* BuNH2 adsorbed on bare TiN(100), coverage 0.86 per nm², intact: rev-vdW-DF2 length of the shortest adsorbate-to-surface N-Ti bond 2.31 angstrom